DFT results

According to PW91, TiZrGe$_2$ [Pmmn] (remark: doubtful: it includes the strain energy of another functional's geometry) has a formation energy from the elements of -0.53 eV per atom. Experiment gives LaSi (Pnma) a formation enthalpy of -130 kJ/mol (298 K). At the r²SCAN level, FeB-type lanthanum monosilicide [Pnma] shows a formation energy from the elements of -0.81 eV per atom. According to MACE-MPA-0 (machine-learned potential), NbRuO$_4$ [Cmmm] has a formation energy from the elements of -1.91 eV per atom. At the WC level, Nb$_2$CGa MAX phase [P6$_3$/mmc] (remark: doubtful: it includes the strain energy of another functional's geometry) shows a formation energy from the elements of -0.62 eV per atom.